optB88-vdW//rev-vdW-DF2 gives the reaction Ti(HN(CH3)2)(N(CH3)2)N* → Ti(N(CH3)2)N* + HN(CH3)2* on N/Ti-terminated TiN(100) (remark: this method puts whole depositions too far uphill) a ΔE of reaction with adsorbates at infinite separation of 0.55 eV.
ωB97M-V//r2SCAN+rVV10 gives the etch step (*O)2(*SiH)SiH + F2(g) → (*O)2SiHF + *SiHF (F2 breaking the Si-Si dimer bond; O inserted in two of its back bonds) on Si(100)-(2×1), with one H on each dimer atom (1.18 nm² cell) (remark: not checked against measurements) a ΔE<sub>rxn</sub> (separated reactants → product) of -8.83 eV and an E<sub>rxn</sub> at the lowest-energy site found, separated reactants → product of -8.90 eV.
optB88-vdW//r2SCAN+rVV10 gives the reaction N-H* + SiH3Cl → N-SiH3* + HCl on amorphous Si3N4 with 4.3 NH2 and 4.3 NH per nm² (1.16 nm² cell) (remark: not checked against measurements; its edge-sharing tetrahedra may be unusually reactive; one patch of a glass that a learned potential made; the adsorbed by-product has given its proton to another atom; the slab has a lower form) an energy of the adsorbed products relative to the separated reactants of -0.94 eV and a desorption energy of the gaseous by-product of 1.07 eV.
r2SCAN+rVV10 predicts that the reaction Cl* + H* → HCl(g) (recombinative desorption) at two neighbouring atoms of a step's edge (Si-Cl and Ge-H) on otherwise H-covered Si(001)-2×1 with unrebonded SB steps (4.73 nm² cell) (remark: not checked against measurements; a state with two lone dangling bonds may have a lower, spin-polarized form; its electronic state is in doubt) has a reaction energy including product desorption of 2.84 eV.
rev-vdW-DF2 gives the bond-breaking step that turns adsorbed SiFI into adsorbed SiF plus iodine adatom on Co/Si-terminated CoSi(100) (remark: not checked against measurements) a ΔE of reaction with adsorbates at infinite separation of 0.24 eV.
optB88-vdW//rev-vdW-DF2 gives the reaction MoH(EtCp)2* → MoH(EtCp)* + (EtCp)* on Mo(110) (remark: this method puts whole depositions too far uphill) a ΔE of reaction with adsorbates at infinite separation of -0.19 eV.
rev-vdW-DF2//r2SCAN+rVV10 predicts that the reaction O-H* + SiMe3(NMe2) → O-SiMe3* + HNMe2 (first ligand exchange) on hydroxylated monoclinic-phase HfO<sub>2</sub> (-111), OH site density 2.3 per nm² terminal plus 2.3 per nm² bridging (periodic surface cell, 1.31 nm²) (remark: not checked against measurements; other bonds change too) has an overall reaction energy, from separated reactants to separated products of -0.95 eV, a reaction energy excluding product desorption (separated reactants to adsorbed products) of -1.24 eV and a desorption energy of the gaseous product of 0.29 eV.
rev-vdW-DF2 gives the reaction Ta((CH3)3CN)(N(CH3)2)3(NH2)* → Ta((CH3)3CN)(HN(CH3)2)(N(CH3)2)2(NH)* on N-terminated ε-TaN(10-11) (remark: this method puts whole depositions too far uphill) a ΔE of reaction with adsorbates at infinite separation of -0.03 eV.
RPBE//rev-vdW-DF2 predicts that *NH<sub>2</sub>NH → *NHNH + *H over W(110) (remark: not checked against measurements) has a ΔE of reaction with adsorbates at infinite separation of -0.71 eV.
RPBE//rev-vdW-DF2 predicts that the bond-breaking step that turns adsorbed CoCl<sub>2</sub> into adsorbed CoCl plus chlorine adatom on Al/Co-terminated CoAl(110) (remark: this method puts whole depositions too far uphill; the program warned about an electronic state) has a ΔE of reaction with adsorbates at infinite separation of -0.81 eV.
HSE06-D3(BJ)//r2SCAN+rVV10 gives the reaction H* + H* → H2(g) (recombinative desorption) at neighbouring atoms of two dimers in one row (Si-H and Si-H) on Si(001)-(2×1):H with one Sb atom at the nearest non-bonded equivalent top-layer site to the reaction site (Sb without H, 2.36 nm² supercell) (remark: not checked against measurements) a reaction energy including product desorption of 2.33 eV, a reaction energy ΔE before by-product desorption, products adsorbed of 2.25 eV and a desorption energy of the gaseous product of 0.08 eV.
rev-vdW-DF2//r2SCAN+rVV10 predicts that the reaction HfCp(NMe2)3 → Hf(NMe2)3* + C5H5* (HfCp(NMe2)3 = (cyclopentadienyl)tris(dimethylamido)hafnium) on bare (111) face of copper (simulation cell cross-section 0.88 nm²) (remark: not checked against measurements) has a ΔE<sub>rxn</sub> (separated reactants → adsorbed products, surface annealed) of -1.21 eV.
r2SCAN+rVV10//rev-vdW-DF2 predicts that CH<sub>2</sub>C(C)CH<sub>2</sub>* → CH<sub>2</sub>C(C)CH* + H* on the Si-terminated tetragonal MoSi<sub>2</sub>(112) surface (remark: not checked against measurements; the surface itself rearranges) has a ΔE of reaction with adsorbates at infinite separation of -0.31 eV.
rev-vdW-DF2//r2SCAN+rVV10 gives the reaction HfCl4 → HfCl3* + Cl* at a full inhibitor layer of iodoethane (bound by EtI → C2H4* + I* + ½ H2; 2.5 per nm²) on bare (0001) face of ruthenium (simulation cell cross-section 1.57 nm²) (remark: not checked against measurements; the inhibitors move aside, over an unknown barrier) an energy of the adsorbed products relative to the separated reactants of -0.42 eV.
optB88-vdW//rev-vdW-DF2 gives the reaction SiCl2CH3* → SiClCH3* + Cl* on Co(0001) (remark: not checked against measurements) a ΔE of reaction with adsorbates at infinite separation of -0.46 eV.
RPBE//r2SCAN+rVV10 predicts that the ligand transfer O* + PCl3 → O-PCl2* + Cl*, which hands Cl to a top Mo atom (originally bonded to 6 O) on pristine α-MoO<sub>3</sub>(010) (1.29 nm^2 surface supercell) (remark: not checked against measurements; a structure isn't fully relaxed; its electronic state is in doubt; the slab may be too thin) has a ΔE<sub>rxn</sub> (separated reactants → product) of 1.63 eV.